With HSE, we obtain for Hf-site W neighboring a Hf vacancy defect (WHf–VHf) in monoclinic HfO2 (P2_1/c, #14) (charge -3, spin 1/2, about C1 symmetry, nucleus: O with 3 Hf at 2.08 to 2.27 Å and 1 W at 2.31 Å, 2.31 Å from the atom with the most spin) an oxygen-17 hyperfine interaction tensor eigenvalue closest to zero of 0.22 MHz, a ¹⁷O HFC principal value Aii (second largest in magnitude) of -1.33 MHz, a largest-magnitude principal value of the ¹⁷O hyperfine tensor of -9.80 MHz and a core-polarisation term of the isotropic ¹⁷O HFCC of 1.17 MHz.